First-principles data

Y2Ni4AuAs3 (P-4m2), neutral Y-on-Ni antisite (site 1 of 3), 30-atom cell by r2SCAN+rVV10 => density of states N(E) averaged over approximately E_F ± 0.4 eV 0.459 states/eV per atom
ZnNi4U (F-43m), neutral Zn vacancy, 24-site supercell by rMS-RPBEl => density of states N(E) averaged over approximately E_F ± 0.4 eV 1.333 states/eV per atom
CuNiLa2Ge4 (C2), Si at the Ge position (site 2 of 4), 1 out of 16 by HSE06 => density of states N(E) averaged over approximately E_F ± 0.4 eV 0.261 states/eV per atom
Fe3Zr2Ge (P63/mmc), neutral Zr antisite on the Fe site, 36-site supercell by HSE06 => density of states N(E) averaged over approximately E_F ± 0.4 eV 0.480 states/eV per atom, DOS spin polarization near E_F -20.66 %, total spin magnetic moment of the cell 28.56 μB, largest on-site spin moment 2.877 μB
Au4Ca4ZrBa7 (Fmm2), pair in the close arrangement by r2SCAN => density of states N(E) averaged over approximately E_F ± 0.4 eV 0.978 states/eV per atom
Rh3La4 (I-43d) by HSEsol (remark: doubtful: the average over energy may be far from the value at the Fermi level itself, and can even change the other way) => density of states N(E) averaged over approximately E_F ± 0.4 eV 0.449 states/eV per atom
ordered Fe3Ga0.2Al0.8 (P4/mmm) by HSE06 (remark: doubtful: it relaxed to a cell whose proportions differ from the given one's by over 8%) => density of states N(E) averaged over approximately E_F ± 0.4 eV 0.359 states/eV per atom, DOS spin polarization near E_F -36.45 %, largest on-site spin moment 3.067 μB
MgScTiS4 (Imma) by PBEsol => density of states N(E) averaged over approximately E_F ± 0.4 eV 0.481 states/eV per atom, DOS spin polarization near E_F 43.22 %, largest on-site spin moment 0.551 μB
FeCo (P4mm), Al at the Co position (site 3 of 4), 1 out of 16 by PBEsol => density of states N(E) averaged over approximately E_F ± 0.4 eV 0.868 states/eV per atom, DOS spin polarization near E_F -55.71 %, total spin magnetic moment of the cell 67.14 μB, largest on-site spin moment 2.635 μB
La5Si3O (P63/mcm), Cl at the O position, 1 out of 4 by LDA => density of states N(E) averaged over approximately E_F ± 0.4 eV 0.729 states/eV per atom
InAl5 (P4/mmm), Si substituting for Al (site 1 of 3), 1 in 20 by MS-PBEl => density of states N(E) averaged over approximately E_F ± 0.4 eV 0.401 states/eV per atom
Ga3PdSc4 (Pmm2) by rev-vdW-DF2 => density of states N(E) averaged over approximately E_F ± 0.4 eV 0.811 states/eV per atom